DFT results

[DFT (LDA)] ordered Cd0.8Zn0.2S0.2Te0.8(11-20) surface [R3m], 4.4 Å thin film: VBM depth below vacuum = 5.66 eV
[HSE12] ordered In0.2Al0.8As0.6Sb0.4(010) surface [Cm], 8.4 Å thin film: VBM depth below vacuum = 5.69 eV
[DFT (r2SCAN)] Tl2ZrBr6, (001) film, about 12 Å thick, orientation given in the ordered crystal's axes, with iodine in place of the outermost bromine: VBM depth below vacuum = 6.56 eV
[DFT (LDA)] antifluorite Mg2Ge [Fm-3m], (111) surface, 14.7 Å film: VBM depth below vacuum = 3.30 eV
[DFT (PBEsol)] Sr2SbBr [I41/amd], (110) surface, 9.2 Å film: VBM depth below vacuum = 3.63 eV
[r2SCAN+SOC] BaAu2SnS4 [I222], (010) surface, 7.7 Å film: VBM depth below vacuum = 6.30 eV
[mTASK] Na2MgSnSe4(100) surface [I-4], 13.8 Å thin film: VBM depth below vacuum = 6.15 eV
[DFT (r2SCAN)] Ba2ZnNAs [P21/m], (010) surface, 4.1 Å film: VBM depth below vacuum = 2.36 eV
[DFT (r2SCAN)] NaPrO2(001) surface [I41/amd], 5.4 Å thin film: VBM depth below vacuum = 2.28 eV
[hybrid DFT (HSE06)] BaSiTe3 [P-1], (100) surface, 5.6 Å film: VBM depth below vacuum = 5.41 eV
[hybrid DFT (HSE06)] AuAsO4(100) surface [I-4], 15.1 Å thin film: VBM depth below vacuum = 9.08 eV
[DFT (r2SCAN)] BaCoF6(11-20) surface [R-3m], 7.3 Å thin film: VBM depth below vacuum = 8.90 eV
[HISS] Ga2GeTe [I-42d], (110) surface, 16.8 Å film: VBM depth below vacuum = 5.13 eV
[HSEsol] SrS, (001) film, ~15 Å thick, outermost Sr replaced by Pb: VBM depth below vacuum = 5.03 eV
[DFT (r2SCAN)] KCdSbCl6(11-20) surface [P312], 13.7 Å thin film: VBM depth below vacuum = 6.88 eV
[HSE12s] ordered Bi2S2.5Se0.5(010) surface [C2/m], 4.0 Å thin film: VBM depth below vacuum = 6.11 eV